{"formula": "HfO8Ti2W", "sg": "Cmmm, orthorhombic", "case": "V_{O}^{0} (next to 2 Ti and 1 W), 24-site supercell", "xc": "PBEsol+U", "density of states within about 0.4 eV of the Fermi energy [states/eV per atom]": 0.404}
{"formula": "W3Mo8", "sg": "C2/m", "case": "Re substituting for Mo (site 4 of 4), 1 in 24", "xc": "HSE06 hybrid DFT", "density of states within about 0.4 eV of the Fermi energy [states/eV per atom]": 0.440}
{"formula": "Heusler TiCo2Sn", "sg": "Fm-3m", "case": "(110) surface, 4.2 Å film", "xc": "DFT (PBEsol)", "average distance from each atom to its closest neighbor [Å]": 2.342, "z_max − z_min of the slab's atomic positions [Å]": 2.663, "shortest nearest-neighbor distance [Å]": 2.257}
{"formula": "Sn3Se2S4", "sg": "Cm", "xc": "MACE-MPA-0+D3(BJ) (machine-learned potential)", "K0 [GPa]": 37}
{"formula": "B8Nb5Ta", "sg": "C2, monoclinic", "xc": "r2SCAN meta-GGA", "computed VBM–CBM gap [eV]": 0.0}
{"formula": "InLa2Zn", "sg": "P4/mmm, tetragonal", "case": "(110) surface, slab thickness = 8.0 Å", "xc": "rev-vdW-DF2", "computed VBM–CBM gap [eV]": 0.0}
{"formula": "Sc4Zn", "sg": "I4/mmm", "case": "(101) surface, 6.4 Å film", "xc": "r2SCAN meta-GGA", "density of states within about 0.2 eV of the Fermi energy [states/eV per atom]": 1.581}
{"formula": "MgO6RhSr2", "sg": "R-3, rhombohedral", "case": "Na_{Sr}, 1 out of 6", "xc": "LDA+U", "remark": "not the ground state", "density of states within about 0.4 eV of the Fermi energy [states/eV per atom]": 0.643, "total magnetization of the cell [Bohr magnetons]": 0.005, "largest local spin magnetic moment μ_spin [Bohr magnetons]": 0.019}